{"compound": "AlPO4·H2O", "space_group": "P1", "method": "r2SCAN", "cell volume per atom [Å3/atom]": 10.9}
{"compound": "CeGa2", "space_group": "Fd-3m", "method": "PBE", "cell volume per atom [Å3/atom]": 20.6}
{"compound": "LiNbN2", "space_group": "#11", "method": "r2SCAN", "cell volume per atom [Å3/atom]": 10.5}
{"compound": "Mg4Ir5Ga3", "space_group": "#119", "method": "r2SCAN", "cell volume per atom [Å3/atom]": 14.6}
{"compound": "CsKPd", "space_group": "#189", "method": "PBE", "cell volume per atom [Å3/atom]": 41.3}
{"compound": "CrV3O8", "space_group": "#8", "method": "r²SCAN+U", "cell volume per atom [Å3/atom]": 9.9}
{"compound": "HfZn2Ga2", "space_group": "#65", "method": "PBE", "cell volume per atom [Å3/atom]": 16.5}
{"compound": "Mn3Fe2CrO8", "space_group": "#160", "method": "r²SCAN+U", "cell volume per atom [Å3/atom]": 11.1}
{"compound": "Hf3Pt4Sb4", "space_group": "#121", "method": "r2SCAN", "cell volume per atom [Å3/atom]": 22.9}
{"compound": "CaRu2O6", "space_group": "#44", "method": "r²SCAN+rVV10", "cell volume per atom [Å3/atom]": 11.8}
{"compound": "Li3La3Sb4", "space_group": "#220", "method": "r²SCAN+rVV10", "cell volume per atom [Å3/atom]": 25.1}
{"compound": "Co2CrTe4", "space_group": "#12", "method": "r2SCAN", "cell volume per atom [Å3/atom]": 21.7}